First-principles data

r2SCAN+rVV10 run on BiAlO3 [Cm] finished: computed band gap = 2.52 eV